Relaxed structures from a DFT study of the reaction O-Hf(NEt2)3* + H → O-Hf(NEt2)2* + HNEt2 (ligand's removal by a hydrogen atom; following O-H* + Hf(NEt2)4 → O-Hf(NEt2)3* + HNEt2; the grafted Hf is bonded to one O and one OH of the surface) on α-cristobalite SiO2(101) with 4.9 single silanols per nm²

They can include metastable forms and reference structures, such as a clean host or a free molecule. Learned potentials proposed many of the starting structures, and made any amorphous part.

A slab (C8H35HfN2O64Si32, net moment 1 μB), relaxed in r2SCAN+rVV10 with the first 40 atoms held:
142
Lattice="12.8567 0 0 -2.0524 12.6918 0 0 0 27.5" pbc="T T F"
H 7.08 2.814 6
H 3.353 5.987 6
H -0.375 9.16 6
H 8.755 12.333 6
H 1.73 0.184 6.474
H 10.859 3.357 6.474
H 7.132 6.53 6.474
H 3.405 9.703 6.474
O 5.86 1.102 7.332
O 2.133 4.275 7.332
O 11.262 7.448 7.332
O 7.535 10.621 7.332
Si 6.589 2.542 7.355
Si 2.862 5.715 7.355
Si -0.866 8.888 7.355
Si 8.264 12.061 7.355
Si 2.254 0.294 7.843
O 9.266 0.518 7.774
Si 11.383 3.467 7.843
O 5.539 3.691 7.774
Si 7.656 6.64 7.843
O 1.812 6.864 7.774
Si 3.929 9.813 7.843
O 10.942 10.037 7.774
O 0 2.816 7.898
O 9.129 5.989 7.898
O 5.402 9.162 7.898
O 1.675 12.335 7.898
Si 5.232 0.017 8.345
O 2.383 1.84 8.29
Si 1.505 3.19 8.345
O 11.512 5.013 8.29
Si 10.634 6.363 8.345
O 7.785 8.186 8.29
Si 6.907 9.536 8.345
O 4.058 11.358 8.29
O 7.806 2.577 8.414
O 4.078 5.75 8.414
O 0.351 8.923 8.414
O 9.48 12.096 8.414
Si 1.65 8.063 8.848
Si 9.11 1.72 8.857
O 10.405 2.681 8.864
Si 5.374 4.891 8.866
O 6.679 5.847 8.862
O 2.953 9.02 8.864
Si 10.781 11.237 8.854
O -0.776 12.193 8.862
O 5.223 0.666 9.826
O 1.501 3.875 9.793
O 10.637 7.002 9.828
O 6.957 10.177 9.82
O 1.453 7.468 10.336
O 10.588 10.655 10.35
O 8.969 1.151 10.372
O 5.179 4.362 10.383
O 0.043 2.246 11.246
Si 0.832 3.667 11.239
O 5.428 8.54 11.209
Si 6.241 9.94 11.231
O 1.625 11.789 11.244
Si 4.495 0.497 11.26
O 9.117 5.395 11.257
Si 9.94 6.791 11.262
O -0.207 4.879 11.531
O 5.225 11.171 11.502
O 3.561 1.749 11.603
O 8.943 8.027 11.574
Si 9.401 1.403 11.918
Si 5.581 4.57 11.944
Si 1.881 7.748 11.87
Si 11.033 10.912 11.888
O 7.063 3.983 12.219
O 3.351 7.16 12.184
O 2.005 9.326 12.158
O -0.369 10.293 12.196
O -1.71 12.483 12.208
O 10.873 0.869 12.286
O 9.424 2.972 12.278
O 2 3.76 12.329
O 5.714 6.149 12.319
O 5.698 0.43 12.376
Si 12.455 1.209 12.421
Si 8.612 4.359 12.405
O 11.078 6.802 12.413
Si 4.898 7.533 12.375
O 7.357 9.973 12.402
Si 1.185 10.706 12.377
Si 4.996 12.295 12.629
Si -0.429 5.956 12.719
Si 8.705 9.131 12.735
O 8.318 0.57 12.82
Si 3.231 2.803 12.838
O 0.813 6.993 12.824
O 9.949 10.155 12.834
O 4.539 3.804 12.899
O 5.141 8.319 13.804
O 1.569 11.298 13.815
O -0.004 1.853 13.856
O 8.888 5.042 13.865
H 0.976 1.922 14.029
H 4.907 10.458 13.998
O 4.673 11.41 14.028
O -0.735 5.19 14.125
H 6.044 8.244 14.147
O 8.364 8.386 14.147
O 2.778 2.089 14.16
H 9.81 5.006 14.158
H -0.317 4.33 14.258
H 8.71 7.493 14.266
Hf 2.836 11.866 15.209
H -0.669 12.588 15.291
H 3.382 1.367 15.384
H 4.982 3.193 15.43
H 6.241 1.986 15.671
H 2.256 8.628 15.705
H 0.145 11.174 15.964
H 6.221 10.572 16.101
N 3.777 0.826 16.23
C 5.518 2.623 16.189
C -0.346 12.117 16.22
N 3.539 10.783 16.742
H 4.697 12.516 16.667
H 6.066 3.319 16.827
C 2.122 8.786 16.778
H -1.232 11.874 16.808
H 1.206 9.362 16.925
C 2.608 0.351 17.015
C 4.555 1.807 17.03
C 6.031 10.9 17.125
H 1.985 7.809 17.244
C 4.662 11.561 17.246
H 2.038 1.231 17.336
H 4.207 8.861 17.258
C 3.321 9.5 17.374
H 6.82 11.599 17.406
H 3.842 2.48 17.52
H 5.078 1.267 17.827
H 6.106 10.031 17.779
H 0.929 12.547 17.917
H 4.488 11.868 18.289
H 3.179 9.637 18.458

A slab (C8H35HfN2O64Si32, net moment 1 μB), relaxed in r2SCAN+rVV10 with the first 40 atoms held:
142
Lattice="12.8567 0 0 -2.0524 12.6918 0 0 0 27.5" pbc="T T F"
H 7.08 2.814 6
H 3.353 5.987 6
H -0.375 9.16 6
H 8.755 12.333 6
H 1.73 0.184 6.474
H 10.859 3.357 6.474
H 7.132 6.53 6.474
H 3.405 9.703 6.474
O 5.86 1.102 7.332
O 2.133 4.275 7.332
O 11.262 7.448 7.332
O 7.535 10.621 7.332
Si 6.589 2.542 7.355
Si 2.862 5.715 7.355
Si -0.866 8.888 7.355
Si 8.264 12.061 7.355
Si 2.254 0.294 7.843
O 9.266 0.518 7.774
Si 11.383 3.467 7.843
O 5.539 3.691 7.774
Si 7.656 6.64 7.843
O 1.812 6.864 7.774
Si 3.929 9.813 7.843
O 10.942 10.037 7.774
O 0 2.816 7.898
O 9.129 5.989 7.898
O 5.402 9.162 7.898
O 1.675 12.335 7.898
Si 5.232 0.017 8.345
O 2.383 1.84 8.29
Si 1.505 3.19 8.345
O 11.512 5.013 8.29
Si 10.634 6.363 8.345
O 7.785 8.186 8.29
Si 6.907 9.536 8.345
O 4.058 11.358 8.29
O 7.806 2.577 8.414
O 4.078 5.75 8.414
O 0.351 8.923 8.414
O 9.48 12.096 8.414
Si 9.107 1.72 8.855
O 10.407 2.676 8.865
Si 5.376 4.892 8.861
O 6.68 5.846 8.863
Si 1.649 8.063 8.851
O 2.953 9.019 8.864
Si 10.781 11.238 8.855
O -0.776 12.195 8.862
O 5.217 0.677 9.82
O 1.516 3.855 9.807
O 10.648 7.002 9.826
O 6.956 10.172 9.822
O 1.451 7.471 10.34
O 8.935 1.15 10.363
O 5.183 4.35 10.374
O 10.592 10.667 10.356
O 0.073 2.19 11.233
Si 0.847 3.616 11.248
O 9.177 5.354 11.25
O 5.467 8.51 11.218
Si 6.263 9.92 11.246
O 1.694 11.718 11.219
Si 4.535 0.438 11.264
Si 9.97 6.767 11.266
O 5.24 11.136 11.538
O -0.188 4.817 11.572
O 8.958 7.983 11.595
O 3.556 1.652 11.663
Si 9.396 1.368 11.903
Si 5.63 4.549 11.923
Si 1.908 7.712 11.874
Si 11.062 10.885 11.894
O 3.383 7.111 12.139
O 10.871 0.795 12.191
O 7.107 3.952 12.172
O 2.034 9.279 12.21
O -0.332 10.269 12.16
O 9.466 2.932 12.287
O 5.75 6.117 12.318
O -1.683 12.454 12.258
O 5.741 0.424 12.359
Si 12.432 1.16 12.391
O 2.014 3.674 12.354
Si 8.655 4.323 12.395
O 11.122 6.788 12.402
Si 4.924 7.499 12.372
O 7.395 9.953 12.4
Si 1.222 10.671 12.382
Si -0.405 5.924 12.736
Si 8.731 9.101 12.748
Si 5.014 12.263 12.667
O 8.341 0.54 12.828
Si 3.293 2.782 12.811
O 0.858 6.931 12.828
O 9.99 10.11 12.835
O 4.589 3.762 12.873
O -0.146 1.852 13.839
O 5.132 8.263 13.811
O 1.575 11.317 13.797
O 8.903 5.014 13.853
H 0.792 1.889 14.104
O -0.739 5.183 14.149
H 4.889 10.467 14.07
O 4.669 11.419 14.065
O 2.822 2.154 14.207
H 9.814 4.974 14.176
H 6.022 8.195 14.185
O 8.388 8.374 14.165
H -0.364 4.306 14.287
H 8.741 7.488 14.304
H 3.289 1.524 14.882
H -0.603 12.418 14.93
H 2.357 8.535 15.315
Hf 2.767 11.86 15.282
H 6.257 10.577 16.037
C -0.53 12.16 15.987
H -0.086 11.162 16.051
N 3.687 0.686 16.215
H 5.361 1.905 16.418
C 2.109 8.612 16.377
H -1.54 12.1 16.395
H 1.189 9.195 16.469
H 1.81 1.46 16.744
H 1.909 7.606 16.748
N 3.528 10.585 16.651
C 2.337 0.492 16.759
H 3.84 2.716 16.756
C 4.391 1.774 16.911
H 4.658 12.322 16.876
H 4.136 8.616 17.058
C 3.248 9.257 17.147
C 6.01 10.672 17.096
C 4.627 11.287 17.291
H 6.067 9.682 17.55
H 6.775 11.296 17.564
H 2.386 0.186 17.812
H 3.003 9.297 18.221
C 4.603 1.559 18.405
H 4.434 11.417 18.368
H 5.068 0.59 18.598
H 5.257 2.337 18.804
H 3.667 1.601 18.963

A slab (C8H35HfN2O64Si32, net moment 1 μB), relaxed in r2SCAN+rVV10 with the first 40 atoms held:
142
Lattice="12.8567 0 0 -2.0524 12.6918 0 0 0 27.5" pbc="T T F"
H 7.08 2.814 6
H 3.353 5.987 6
H -0.375 9.16 6
H 8.755 12.333 6
H 1.73 0.184 6.474
H 10.859 3.357 6.474
H 7.132 6.53 6.474
H 3.405 9.703 6.474
O 5.86 1.102 7.332
O 2.133 4.275 7.332
O 11.262 7.448 7.332
O 7.535 10.621 7.332
Si 6.589 2.542 7.355
Si 2.862 5.715 7.355
Si -0.866 8.888 7.355
Si 8.264 12.061 7.355
Si 2.254 0.294 7.843
O 9.266 0.518 7.774
Si 11.383 3.467 7.843
O 5.539 3.691 7.774
Si 7.656 6.64 7.843
O 1.812 6.864 7.774
Si 3.929 9.813 7.843
O 10.942 10.037 7.774
O 0 2.816 7.898
O 9.129 5.989 7.898
O 5.402 9.162 7.898
O 1.675 12.335 7.898
Si 5.232 0.017 8.345
O 2.383 1.84 8.29
Si 1.505 3.19 8.345
O 11.512 5.013 8.29
Si 10.634 6.363 8.345
O 7.785 8.186 8.29
Si 6.907 9.536 8.345
O 4.058 11.358 8.29
O 7.806 2.577 8.414
O 4.078 5.75 8.414
O 0.351 8.923 8.414
O 9.48 12.096 8.414
Si 1.65 8.063 8.848
Si 9.111 1.721 8.856
O 10.406 2.681 8.864
Si 5.374 4.891 8.867
O 6.679 5.846 8.862
O 2.952 9.021 8.864
Si 10.78 11.238 8.853
O -0.776 12.192 8.863
O 5.229 0.668 9.825
O 1.502 3.872 9.794
O 10.643 7.003 9.827
O 6.948 10.174 9.823
O 1.456 7.467 10.336
O 10.577 10.656 10.348
O 8.97 1.153 10.371
O 5.175 4.358 10.382
Si 0.842 3.66 11.243
O 9.125 5.387 11.246
O 5.435 8.529 11.219
Si 6.243 9.932 11.24
O 1.633 11.777 11.222
Si 4.498 0.49 11.256
O 0.056 2.236 11.25
Si 9.946 6.785 11.26
O -0.201 4.868 11.539
O 5.225 11.158 11.529
O 3.556 1.734 11.603
O 8.945 8.017 11.573
Si 9.407 1.404 11.915
Si 5.584 4.556 11.943
Si 1.885 7.742 11.87
Si 11.031 10.904 11.884
O 7.07 3.973 12.201
O 3.354 7.154 12.189
O 2.01 9.321 12.161
O -0.368 10.28 12.169
O -1.707 12.472 12.216
O 10.878 0.864 12.28
O 9.437 2.972 12.28
O 2.011 3.754 12.33
O 5.715 6.134 12.322
O 5.695 0.422 12.376
Si 12.46 1.201 12.423
Si 8.616 4.355 12.396
O 11.082 6.794 12.413
Si 4.903 7.52 12.383
O 7.366 9.966 12.404
Si 1.182 10.698 12.353
Si 4.999 12.3 12.637
Si -0.424 5.95 12.721
Si 8.71 9.119 12.737
O 8.322 0.574 12.815
Si 3.238 2.788 12.841
O 0.816 6.988 12.824
O 9.957 10.141 12.836
O 4.55 3.782 12.9
O 5.147 8.297 13.815
O 1.548 11.308 13.79
O -0.003 1.844 13.859
O 8.884 5.049 13.853
H 0.978 1.913 14.03
H 4.92 10.503 14.05
O -0.728 5.188 14.131
O 8.373 8.37 14.147
O 4.671 11.449 14.056
O 2.773 2.072 14.158
H 9.802 5.008 14.155
H 6.053 8.228 14.153
H -0.318 4.323 14.259
H 8.7 7.468 14.252
H -0.769 12.379 15.134
H 2.526 8.535 15.229
Hf 2.787 11.855 15.201
H 3.246 1.248 15.378
H 0.02 11.009 15.918
C -0.516 11.943 16.101
N 3.57 0.687 16.24
C 2.18 8.584 16.264
H 1.213 9.09 16.277
H 6.153 10.649 16.258
H 3.253 3.387 16.419
H 5.263 1.866 16.504
H 2.03 7.561 16.613
H -1.445 11.697 16.617
N 3.415 10.658 16.672
C 2.347 0.222 16.94
H 4.485 12.434 16.879
C 4.349 1.65 17.064
H 4.138 8.74 17.113
C 3.196 9.304 17.133
H 1.726 1.089 17.18
C 5.855 10.84 17.291
C 3.617 2.952 17.351
C 4.448 11.424 17.356
H 6.575 11.536 17.725
H 4.305 3.659 17.818
H 5.921 9.904 17.844
H 0.601 12.452 17.884
H 4.64 1.148 17.993
H 2.774 2.817 18.028
H 2.862 9.314 18.183
H 4.168 11.613 18.403

A slab (C8H35HfN2O64Si32, net moment 1 μB), relaxed in r2SCAN+rVV10 with the first 40 atoms held:
142
Lattice="12.8567 0 0 -2.0524 12.6918 0 0 0 27.5" pbc="T T F"
H 7.08 2.814 6
H 3.353 5.987 6
H -0.375 9.16 6
H 8.755 12.333 6
H 1.73 0.184 6.474
H 10.859 3.357 6.474
H 7.132 6.53 6.474
H 3.405 9.703 6.474
O 5.86 1.102 7.332
O 2.133 4.275 7.332
O 11.262 7.448 7.332
O 7.535 10.621 7.332
Si 6.589 2.542 7.355
Si 2.862 5.715 7.355
Si -0.866 8.888 7.355
Si 8.264 12.061 7.355
Si 2.254 0.294 7.843
O 9.266 0.518 7.774
Si 11.383 3.467 7.843
O 5.539 3.691 7.774
Si 7.656 6.64 7.843
O 1.812 6.864 7.774
Si 3.929 9.813 7.843
O 10.942 10.037 7.774
O 0 2.816 7.898
O 9.129 5.989 7.898
O 5.402 9.162 7.898
O 1.675 12.335 7.898
Si 5.232 0.017 8.345
O 2.383 1.84 8.29
Si 1.505 3.19 8.345
O 11.512 5.013 8.29
Si 10.634 6.363 8.345
O 7.785 8.186 8.29
Si 6.907 9.536 8.345
O 4.058 11.358 8.29
O 7.806 2.577 8.414
O 4.078 5.75 8.414
O 0.351 8.923 8.414
O 9.48 12.096 8.414
Si 5.379 4.893 8.85
Si 9.106 1.719 8.854
O 10.408 2.675 8.865
O 6.68 5.85 8.863
Si 1.651 8.062 8.851
O 2.951 9.021 8.863
Si 10.779 11.238 8.853
O -0.775 12.193 8.864
O 5.223 0.674 9.819
O 1.526 3.82 9.83
O 10.662 7.011 9.821
O 6.918 10.189 9.823
O 5.204 4.316 10.348
O 1.473 7.445 10.333
O 10.571 10.666 10.349
O 8.926 1.147 10.358
O 9.226 5.335 11.232
O 5.462 8.534 11.236
Si 4.557 0.446 11.27
O 0.091 2.159 11.274
Si 0.866 3.582 11.279
Si 9.997 6.759 11.262
Si 6.26 9.941 11.27
O 1.726 11.722 11.252
O 3.567 1.662 11.646
O -0.158 4.79 11.606
O 8.966 7.955 11.6
O 5.246 11.145 11.639
Si 9.416 1.357 11.889
Si 5.693 4.548 11.874
Si 1.95 7.687 11.862
Si 11.078 10.849 11.878
O 10.88 0.736 12.141
O 7.159 3.928 12.131
O 3.421 7.079 12.139
O -0.312 10.218 12.073
O 5.823 6.118 12.226
O 2.072 9.259 12.172
O 9.533 2.921 12.269
O -1.657 12.411 12.275
O 5.761 0.486 12.356
Si 12.43 1.102 12.396
O 2.018 3.623 12.412
Si 8.705 4.302 12.374
O 11.156 6.786 12.39
Si 4.964 7.477 12.367
O 7.428 9.953 12.389
Si 1.23 10.629 12.357
Si -0.377 5.925 12.744
Si 8.746 9.082 12.744
Si 5.011 12.316 12.725
O 8.358 0.577 12.843
Si 3.362 2.801 12.789
O 4.636 3.796 12.834
O 0.896 6.918 12.824
O 10.024 10.067 12.83
O 8.932 4.993 13.834
O 5.196 8.147 13.836
O 1.5 11.225 13.809
O -0.219 1.763 13.872
H 0.673 1.707 14.242
O 3.048 2.172 14.249
H 9.837 4.952 14.172
O -0.727 5.221 14.172
H 6.108 8.136 14.157
O 8.387 8.366 14.164
O 4.612 11.645 14.18
H 8.758 7.491 14.323
H -0.296 4.383 14.371
H 5.007 10.801 14.441
H 3.756 1.704 14.736
H 2.734 8.342 14.935
H 1.918 0.116 15.204
H -0.961 10.475 15.184
Hf 2.497 11.587 15.467
H 10.573 11.617 15.472
C -1.366 11.2 15.894
C 2.531 8.201 15.999
H 2.511 7.127 16.192
H 1.541 8.609 16.219
C -0.345 12.304 16.153
H 6.296 11.175 16.27
N 3.632 10.304 16.539
H 4.57 8.415 16.635
N 0.92 11.81 16.702
H 1.277 0.378 16.812
C 3.598 8.889 16.833
H -1.631 10.668 16.809
H 4.212 12.205 17.175
C 5.951 10.945 17.279
C 4.442 11.136 17.408
H 6.228 9.915 17.509
H 3.392 8.738 17.906
H 6.486 11.598 17.971
C 0.86 11.498 18.124
H 1.656 10.783 18.354
H -0.085 10.99 18.36
H 4.145 11.004 18.461
H 4.033 0.51 18.845
H 2.29 0.774 18.815
C 3.066 0.034 19.018
H 0.944 12.451 20.073
